First-principles data

When TaZrMn4 (space group F-43m) is calculated with HSE06 (remark: doubtful), the longitudinal speed of sound in a polycrystal is 5.326 km/s, the transverse speed of sound in a polycrystal is 3.343 km/s and the elastic Debye temperature is 425.3 K.
We ran LDA on ScNiBi (space group F-43m) (constrained to the YNiBi lattice) and found that its largest spin moment on one atom is 0.000 μB.
We ran PBEsol on HZO (space group Pc) and found that its volume is 12 Å³/atom.
We ran MS1 on Ni2CuAl3 (space group Cmmm) and found that its formation energy is -0.6 eV/atom.